DFT results

Formula & System & Method & Mean internuclear distance r of the bonds taking part in the stretch [Å] \\
\hline
Q³ α-cristobalite SiO₂(101) surface (4.9 SiOH nm⁻²) & band of the Si-O stretch of OH bonded to Si (mixed with the bend of OH bonded to Si; motion of the slab's own bonds; 8 modes per cell) at the reacting site before the step O-H* + HfBr4 → O-HfBr3* + HBr, 1.6 nm² supercell & rev-vdW-DF2 & 1.644 \\